First-principles data

Q: What does LDA give for InGa2AlAs4 in Cm?
A: The cell volume per atom is 23.5 Å3/atom.